Calculated properties

We ran optB86b-vdW on AgBrCl (Cm) (remark: doubtful: it includes the strain energy of another functional's geometry) and found that its formation enthalpy is -0.50 eV/atom. When triclinic CaMg3Nb2N6 (P1, no. 1) is calculated with HSE06 (remark: doubtful: it includes the strain energy of another functional's geometry), the formation enthalpy is -1.15 eV/atom. When a neutral V_O center (site 4 of 4) in alpha-niobium(IV) oxide (I4_1/a, no. 88) (48-atom cell, Nb-rich) is calculated with r2SCAN, the defect formation energy is 1.94 eV. We ran BEEF-vdW on the (010) surface of Ag2Nb3Se6Te (Amm2) (15.2 Å film) and found that its density of electronic states g(E) within roughly 0.2 eV on either side of the Fermi level is 0.239 states/eV per atom. We ran r2SCAN on the (11-20) surface of V2CSn MAX phase (P6_3/mmc, no. 194) (6.2 Å film) and found that its γ_surf is 2.10 J m-2. We ran HSE06 on rhombohedral Pb5STe4 (R-3m, no. 166) and found that its computed minimum direct band gap is 1.056 eV. When a neutral In_Co center in cubic Co4InSe8 (F-43m, no. 216) (26-atom cell) is calculated with HSE06, the density of electronic states g(E) within roughly 0.4 eV on either side of the Fermi level is 0.318 states/eV per atom. When a Pt_Ge center in rhombohedral GeBi2Te4 (R-3m, no. 166) (1 in 4) is calculated with BEEF-vdW (remark: doubtful), the net magnetic moment of the simulation cell (spin only) is 0.136 μB and the maximum atom-resolved spin moment is 0.036 μB. We ran HSE06+D3(BJ) on alpha-CuP2O4H4 (remark: doubtful) and found that its computed maximum bandgap in the neighbourhood of the Fermi energy is 4.201 eV. We ran r2SCAN on rhombohedral Ge3Si6C (R3m, no. 160) and found that its density of electronic states g(E) within roughly 0.2 eV on either side of the Fermi level is 0.046 states/eV per atom. We ran PBEsol on α-calcium pentafluoroaluminate and found that its formation enthalpy is -3.74 eV/atom. When tetragonal LuBiO4 (I4_1/a, no. 88) is calculated with HSE06, the volume is 12.7 Å³ per atom. We ran HSE06 on rhombohedral Ir4Bi4TeS3 (R3, no. 146) and found that its formation energy referenced to the P213 phases of IrBiTe and IrBiS is 49.03 meV/atom. We ran GLLB-SC on monoclinic BeCdHgTe3 (Cm, no. 8) and found that its hole conductivity effective mass (directional harmonic mean) is 0.211 m0. When Ta3Ni (Pm-3n) is calculated with BEEF-vdW, the density of electronic states g(E) within roughly 0.4 eV on either side of the Fermi level is 1.050 states/eV per atom. When tetragonal Zn4SiGeSe8 (I-4, no. 82) is calculated with HSE06, the formation enthalpy is -0.55 eV/atom.